DFT results

When the second transition state in the aqueous cleavage of the Ti-O bond of Ti(OH)2F-OTi(OH)3 (a cluster model of TiO2) by HF2⁻ (3 further explicit waters, etchant at 1 mol/L, a path on which the metal first binds the new group; at this point: Ti-F forms) is calculated with ωB97M-V/SMD//B3LYP-D4, the Ti-F Wiberg bond order (forming bond) is 0.06.